First-principles data

Calculations on C14H24Br3CoN4 in #2 with DFT-HSE06 yield a calculated band-gap energy of 2.5 eV.